First-principles data

Compound & Symmetry & Case & Functional & Mean transverse strain [%] \\
\hline
InAl4PAs4 & R3m, No. 160 & -0.75% uniaxial strain along [0001] & r2SCAN meta-GGA & 0.157 \\
Co3N & P6322, No. 182 & +0.75% uniaxial strain along [0001] & r2SCAN meta-GGA & -0.267 \\
La2O2Te & I4/mmm, No. 139 & +1.5% uniaxial strain along [110] & r2SCAN meta-GGA & -0.380 \\
chalcopyrite CuInSe2 & I-42d & -0.8% uniaxial strain along [110] & r2SCAN meta-GGA & 0.257 \\
Co2PdPt5 & I4/mmm & +2.4% uniaxial strain along [001] & r2SCAN meta-GGA & -0.801 \\
ordered GaP0.5Sb0.5 & P3m1, No. 156 & +1% uniaxial strain along [1-100] & r2SCAN meta-GGA & -0.207 \\
TaVWRu & P4mm, No. 99 & -3% uniaxial strain along [110] & r2SCAN meta-GGA & 1.060 \\
Hg2Zn4S3Se3 & P3m1 & +1% uniaxial strain along [0001] & HSE06 hybrid DFT & -0.275 \\
GeSiO4 & I41md & +1% uniaxial strain along [110] & r2SCAN meta-GGA & -0.301 \\
ordered Ba0.75Ca0.25Se & P4/mmm, No. 123 & -1.5% uniaxial strain along [110] & r2SCAN meta-GGA & 0.213 \\
Ag2InSnSb2 & R3m, No. 160 & -2.25% uniaxial strain along [0001] & r2SCAN meta-GGA & 0.845 \\
Be4CdTe5 & I-4m2 & -0.8% uniaxial strain along [001] & HSE06 hybrid DFT & 0.255 \\
RhAg4 & I4/m & +1.2% uniaxial strain along [001] & r2SCAN meta-GGA & -0.480 \\
B2AsSb & R3m, No. 160 & -3% uniaxial strain along [1-100] & r2SCAN meta-GGA & 0.456 \\
MgCd4S2Se3 & R3m, No. 160 & -3% uniaxial strain along [0001] & r2SCAN meta-GGA & 0.936 \\
In5AlP4Sb2 & P3m1, No. 156 & +1.5% uniaxial strain along [1-100] & r2SCAN meta-GGA & -0.432 \\